Computed values

With r²SCAN ΔSCF on r²SCAN+rVV10 geometries, we obtain for a surface Zn atom (bonded to 4 O; 1.2 Å below the adsorbate-free surface's top heavy atom; one of 3 alike) beside the adsorbed product of the step O-H* + InMe3 → O-InMe2* + CH4 on hydroxyl-covered wurtzite-type ZnO(0001) bearing 5.6 bridge-bonded OH groups per square nanometer (coverage 0.92 per nm²) (remark: its lab check passed, but had no case like this; the slab has an unscreened polarization field; the product may have lower forms) a core-hole screening contribution to the Zn 2p3/2 BE shift relative to the substrate signal of 0.22 eV.